Computed values

Calculations on GaB₄As₅ (100) (space group Imm2) (6.9 Å thick layer) with DFT-r2SCAN yield a CBM depth below vacuum of 4.63 eV.
Calculations on the (110) surface of Rb3BAs2 (space group C2/c) (13.0 Å film) with DFT-PBEsol yield a CBM depth below vacuum of 1.54 eV.
Calculations on InGa₄AsSb₄ (100) (space group Imm2) (8.7 Å thick layer) with BEEF-vdW yield a CBM depth below vacuum of 4.17 eV.
Calculations on scheelite-type YVO₄ (101) (9.1 Å thick layer) with AM05 yield a CBM depth below vacuum of 2.66 eV.
With HSE12s, we obtain for MnSn₄Te₅ (110) (space group I4) (6.9 Å thick layer) (remark: not the ground state) a CBM depth below vacuum of 3.45 eV.
Calculations on inverse perovskite Ba₃SiO (001) (11.1 Å thick layer) with HISS yield a CBM depth below vacuum of 1.41 eV.
Calculations on the (100) surface of K3Na2I5 (space group Immm) (9.5 Å film) with HSE12s yield a CBM depth below vacuum of 1.88 eV.
Calculations on NaTlO₂ (101) (space group I4₁/amd) (4.3 Å thick layer) with DFT-HSE06 yield a CBM depth below vacuum of 2.80 eV.
Calculations on CdZn₃Se₂Te₂ (010) (space group Cm) (8.4 Å thick layer) with DFT-HSE06 yield a CBM depth below vacuum of 3.46 eV.
Calculations on TeO₂ (010) (space group Fdd2) (7.9 Å thick layer) with DFT-HSE06 yield a CBM depth below vacuum of 2.33 eV.
Calculations on an ultrathin sheet of InPbClI₂ (space group Cmcm) (2-layer-thick film) with r2SCAN+rVV10 yield a CBM depth below vacuum of 3.15 eV.
Calculations on AgInZrTe₃ (010) (space group P2₁/m) (8.2 Å thick layer) with DFT (LDA) yield a CBM depth below vacuum of 4.52 eV.